DFT results

Task: estimate the DFT-PBEsol result for a (010) slab of VCr2 (Cmcm, No. 63) (18.2 Å film).
Answer: density of states within about 0.2 eV of the Fermi level 0.703 states/eV per atom

Task: estimate the DFT-HSE06 result for a (11-20) slab of ZrTiC2 (R-3m, No. 166) (9.5 Å film).
Answer: density of states within about 0.2 eV of the Fermi level 0.153 states/eV per atom

Q: What does DFT-HSE06 give for a thin film exposing the (010) face of Au2Ag6Sb (about 13 Å thick (on the ordered crystal's own axes), with Mg for the outermost Ag)?
A: The density of states within about 0.2 eV of the Fermi level is 0.313 states/eV per atom.

Task: estimate the vdW-DF3-opt1 result for a (10-10) slab of Rh2Au3Zn4 (P-3m1, No. 164) (3.7 Å film) (remark: doubtful).
Answer: density of states within about 0.2 eV of the Fermi level 0.371 states/eV per atom

Task: estimate the HSE12 result for a thin film exposing the (10-10) face of Y3PtZn3Si2 (about 12 Å thick (on the ordered crystal's own axes), with La for the outermost Y).
Answer: density of states within about 0.2 eV of the Fermi level 0.351 states/eV per atom

Q: What does DFT-r2SCAN give for Pt2Cu (I4/mmm, No. 139)?
A: The density of states within about 0.2 eV of the Fermi level is 1.167 states/eV per atom and the mean Fermi velocity is 3.706 10⁵ m/s.

Q: What does r2SCAN+D3(BJ)-ATM+SOC give for a (001) slab of Sc6Ru5Ge (Immm, No. 71) (6.7 Å film)?
A: The density of states within about 0.2 eV of the Fermi level is 1.081 states/eV per atom.

Task: estimate the DFT-HSE06 result for MoMnFeGa (F-43m).
Answer: density of states within about 0.2 eV of the Fermi level 0.053 states/eV per atom